Calculated properties

compound & method & remark & result \\
\hline
gas-phase reaction WCl6 → WCl5 + Cl & r2SCAN-D4//PBE0-D3(BJ) & spin-orbit coupling is treated only roughly & bond dissociation enthalpy at 298 K 241.0 kJ/mol \\
the gas-phase reaction Zr(NMe2)4(NH3) → Zr(NMe2)4 + NH3 & ωB97M-V//PBE0-D3(BJ) & not checked against measurements & bond dissociation enthalpy at 298 K 44.1 kJ/mol; Gibbs energy of reaction at 298 K and 1 bar 2 kJ/mol; Gibbs energy of reaction at 500 K and 1 bar -27 kJ/mol; Gibbs energy of reaction at 700 K and 1 bar -55 kJ/mol \\